{"formula": "amorphous In-Ga-Zn oxide (In:Ga:Zn = 1:4:1)", "case": "O atom (bonded to 4 Ga; to 3 Ga without the defect; 3.81 Å from the defect) at an O vacancy holding one H (charge -1; as H on metal; the missing O was bonded to 1 In, 1 Ga and 2 Zn; nearest metals Zn at 1.9 Å, Zn at 2.0 Å, Ga at 2.2 Å, In at 2.2 Å and Ga at 3.4 Å)", "xc": "DFT (r2SCAN)", "remark": "not checked against measurements; a learned potential made the glass; metals trap two of the electrons, and in HSE06 such forms are almost never as stable as charge +1; includes a lasting rearrangement of the glass; without the cell's charged background, about 0.2 eV higher per unit of positive charge; with the core hole its sign may differ", "O 1s BE shift (initial state only) vs. mean O BE of the defect-free film [eV]": 0.26, "initial-state O 1s core-level shift (CLS) from the same atom's binding energy in the pristine structure [eV]": -0.08}
{"formula": "In-Ga-Zn oxide (amorphous, 3:2:1 metal atomic ratio)", "case": "O atom (bonded to 2 In, 1 Ga and 1 Zn; 2.58 Å from the defect) at an O vacancy holding one H (charge -1; as H on metal; the missing O was bonded to 1 In, 2 Ga and 1 Zn; nearest metals Ga at 1.8 Å, In at 1.9 Å, Ga at 2.3 Å, Zn at 2.3 Å and Ga at 3.5 Å)", "xc": "DFT (r2SCAN)", "remark": "not checked against measurements; a learned potential made the glass; metals trap two of the electrons, and in HSE06 such forms are almost never as stable as charge +1; without the cell's charged background, about 0.2 eV higher per unit of positive charge; with the core hole its sign may differ", "O 1s BE shift (initial state only) vs. mean O BE of the defect-free film [eV]": 0.14, "initial-state O 1s core-level shift (CLS) from the same atom's binding energy in the pristine structure [eV]": -0.09}
{"formula": "In-Ga-Zn oxide (amorphous, 5:1:3 metal atomic ratio)", "case": "O atom (bonded to 3 In and 1 Zn; 3.21 Å from the defect) at interstitial H (charge +1; as a hydroxyl; nearest metals In at 2.5 Å, In at 2.6 Å, Zn at 2.6 Å, In at 2.7 Å and Zn at 2.7 Å)", "xc": "DFT (r2SCAN)", "remark": "not checked against measurements; a learned potential made the glass; without the cell's charged background, about 0.2 eV higher per unit of positive charge; with the core hole its sign may differ", "O 1s BE shift (initial state only) vs. mean O BE of the defect-free film [eV]": 0.37, "initial-state O 1s core-level shift (CLS) from the same atom's binding energy in the pristine structure [eV]": 0.29}
{"formula": "In-Ga-Zn oxide (amorphous, 1:1:4 metal atomic ratio)", "case": "O atom (bonded to 4 Zn; 3.47 Å from the defect) at an O vacancy (charge 0; the missing O was bonded to 1 In and 2 Zn; nearest metals Zn at 1.6 Å, Zn at 1.7 Å, In at 1.8 Å, Zn at 2.8 Å and In at 3.0 Å)", "xc": "DFT (r2SCAN)", "remark": "not checked against measurements; a learned potential made the glass; with the core hole its sign may differ", "O 1s BE shift (initial state only) vs. mean O BE of the defect-free film [eV]": 0.38, "initial-state O 1s core-level shift (CLS) from the same atom's binding energy in the pristine structure [eV]": -0.26}
{"formula": "InGaZnO4 with an amorphous structure", "case": "O atom (bonded to 2 Ga and 1 Zn; 2.74 Å from the defect) at an O vacancy with one H 2.3 Å away (charge -1; as H on metal; the missing O was bonded to 1 In and 2 Ga; the metals nearest to the vacant site are Ga at 1.5 Å, Zn at 1.6 Å, Zn at 2.3 Å, Ga at 2.5 Å and Ga at 3.0 Å)", "xc": "DFT (r2SCAN)", "remark": "not checked against measurements; a learned potential made the glass; metals trap two of the electrons, and in HSE06 such forms are almost never as stable as charge +1; without the cell's charged background, about 0.2 eV higher per unit of positive charge; with the core hole its sign may differ", "O 1s BE shift (initial state only) vs. mean O BE of the defect-free film [eV]": -0.43, "initial-state O 1s core-level shift (CLS) from the same atom's binding energy in the pristine structure [eV]": -0.12}
{"formula": "amorphous GaZnO_x (Ga/Zn = 5/1)", "case": "O atom (neighbours Ga at 1.79 Å (which has 4 O), Ga at 1.96 Å (5 O), Zn at 1.97 Å (4 O)), quenched sample no. 8, free of defects", "xc": "DFT (r2SCAN)", "remark": "not checked against measurements; a learned potential made the glass", "O 1s BE shift (initial state only) vs. mean O BE of the defect-free film [eV]": -0.41}
{"formula": "In-Ga-Zn oxide (amorphous, 5:1:6 metal atomic ratio)", "case": "O atom (bonded to 1 In, 1 Ga and 2 Zn; 3.72 Å from the defect) at an O vacancy with one H 2.7 Å away (charge -1; as H on metal; the missing O was bonded to 2 In and 2 Zn; the metals nearest to the vacant site are In at 1.7 Å, Zn at 1.9 Å, In at 2.0 Å, Zn at 2.7 Å and Ga at 3.6 Å)", "xc": "DFT (r2SCAN)", "remark": "not checked against measurements; a learned potential made the glass; it may ionize in a larger cell; metals trap two of the electrons, and in HSE06 such forms are almost never as stable as charge +1; without the cell's charged background, about 0.2 eV higher per unit of positive charge; with the core hole its sign may differ", "O 1s BE shift (initial state only) vs. mean O BE of the defect-free film [eV]": 0.19, "initial-state O 1s core-level shift (CLS) from the same atom's binding energy in the pristine structure [eV]": 0.19}
{"formula": "amorphous InZnO_x (In/Zn = 5/1)", "case": "O atom (bonded to 3 In; 2.95 Å from the defect) at interstitial H (charge -1; as H on metal; nearest metals In at 1.9 Å, In at 2.0 Å, In at 2.9 Å, In at 3.1 Å and In at 3.3 Å)", "xc": "DFT (r2SCAN)", "remark": "not checked against measurements; a learned potential made the glass; usually not the lowest form at this charge; includes a lasting rearrangement of the glass; without the cell's charged background, about 0.2 eV higher per unit of positive charge; with the core hole its sign may differ", "O 1s BE shift (initial state only) vs. mean O BE of the defect-free film [eV]": -0.32, "initial-state O 1s core-level shift (CLS) from the same atom's binding energy in the pristine structure [eV]": 0.02}
{"formula": "amorphous GaZnO_x (Ga/Zn = 1/1)", "case": "O atom (neighbours Ga at 1.83 Å (which has 4 O), Ga at 1.87 Å (4 O), Zn at 2.07 Å (4 O)), quenched sample no. 6, free of defects", "xc": "DFT (r2SCAN)", "remark": "not checked against measurements; a learned potential made the glass", "O 1s BE shift (initial state only) vs. mean O BE of the defect-free film [eV]": 0.34}
{"formula": "amorphous GaZnO_x (Ga/Zn = 1/5)", "case": "O atom (neighbours Zn at 1.91 Å (which has 4 O), Zn at 1.99 Å (4 O), Zn at 2.02 Å (4 O), Zn at 2.49 Å (5 O)), quenched sample no. 7, free of defects", "xc": "DFT (r2SCAN)", "remark": "not checked against measurements; a learned potential made the glass", "O 1s BE shift (initial state only) vs. mean O BE of the defect-free film [eV]": -0.08}
{"formula": "amorphous InZnO_x (In/Zn = 2/1)", "case": "O atom (bonded to 3 In; 2.41 Å from the defect) at interstitial H (charge +1; as a hydroxyl; nearest metals In at 2.6 Å, In at 2.6 Å, In at 2.9 Å, In at 3.4 Å and In at 3.5 Å)", "xc": "DFT (r2SCAN)", "remark": "not checked against measurements; a learned potential made the glass; without the cell's charged background, about 0.2 eV higher per unit of positive charge; with the core hole its sign may differ", "O 1s BE shift (initial state only) vs. mean O BE of the defect-free film [eV]": -0.33, "initial-state O 1s core-level shift (CLS) from the same atom's binding energy in the pristine structure [eV]": 0.23}
{"formula": "amorphous In-Ga oxide (In:Ga = 2:1)", "case": "O atom (bonded to 2 In and 1 Ga; 3.19 Å from the defect) at an O vacancy with one H 2.6 Å away (charge -1; as H on metal; the missing O was bonded to 2 In and 1 Ga; the metals nearest to the vacant site are In at 1.4 Å, In at 1.9 Å, Ga at 2.2 Å, In at 3.4 Å and In at 3.4 Å)", "xc": "DFT (r2SCAN)", "remark": "not checked against measurements; a learned potential made the glass; metals trap two of the electrons, and in HSE06 such forms are almost never as stable as charge +1; without the cell's charged background, about 0.2 eV higher per unit of positive charge; with the core hole its sign may differ", "O 1s BE shift (initial state only) vs. mean O BE of the defect-free film [eV]": 0.29, "initial-state O 1s core-level shift (CLS) from the same atom's binding energy in the pristine structure [eV]": -0.03}